First-principles data

When Hf3Pt12Cu (P4/mmm) is calculated with r2SCAN, the nearest neighbours (Pt–Cu) is 2.75 Å, the nearest neighbours (Pt–Pt) is 2.75 Å and the nearest neighbours (Hf–Pt) is 2.76 Å.

We ran r2SCAN on the Ti-Fe-Rh-Al compound TiFeRhAl (#216) and found that its nearest neighbours (Fe–Al) is 2.57 Å, its nearest neighbours (Ti–Fe) is 2.57 Å and its nearest neighbours (Ti–Rh) is 2.57 Å.

When the cesium lithium lead sulfide CsLiPbS2 (#12) is calculated with r2SCAN+rVV10, the nearest neighbours (Li–S) is 2.45 Å, the nearest neighbours (Pb–S) is 2.61 Å and the nearest neighbours (Cs–S) is 3.46 Å.

We ran r2SCAN+rVV10 on the lanthanum cobalt chloride La4CoCl5 (#12) and found that its nearest neighbours (La–Co) is 2.34 Å and its nearest neighbours (La–Cl) is 2.91 Å.

When the Sr-Ca-Pd-Zn compound Sr2CaPd4Zn3 (#115) is calculated with r2SCAN, the nearest neighbours (Pd–Zn) is 2.54 Å, the nearest neighbours (Ca–Pd) is 2.79 Å and the nearest neighbours (Sr–Zn) is 3.31 Å.

We ran r2SCAN on the zirconium indium sulfide Zr5In3S (#193) and found that its nearest neighbours (Zr–S) is 2.60 Å and its nearest neighbours (Zr–In) is 2.98 Å.

When the Sc-Ni-Zn-In compound ScNiZnIn (#216) is calculated with r2SCAN, the nearest neighbours (Ni–In) is 2.76 Å, the nearest neighbours (Sc–Ni) is 2.76 Å and the nearest neighbours (Sc–Zn) is 2.76 Å.

We ran r2SCAN+rVV10 on Ti3InBi5 (P6/mmm) and found that its nearest neighbours (Ti–Bi) is 2.86 Å, its nearest neighbours (Ti–Ti) is 2.86 Å and its nearest neighbours (In–Bi) is 3.85 Å.

We ran r2SCAN+rVV10 on CsMnScSe3 (Cmcm) and found that its nearest neighbours (Mn–Se) is 2.46 Å, its nearest neighbours (Sc–Se) is 2.75 Å and its nearest neighbours (Cs–Se) is 3.59 Å.

We ran r2SCAN on CeC2O6 (#122) and found that its nearest neighbours (C–O) is 1.27 Å and its nearest neighbours (Ce–O) is 2.28 Å.

We ran r2SCAN on Pd6PtSn12 (R-3) and found that its nearest neighbours (Pd–Sn) is 2.68 Å and its nearest neighbours (Pt–Sn) is 2.68 Å.

We ran r2SCAN on ScNiBC (P4/nmm) and found that its nearest neighbours (B–C) is 1.48 Å, its nearest neighbours (Ni–B) is 2.05 Å and its nearest neighbours (Sc–C) is 2.22 Å.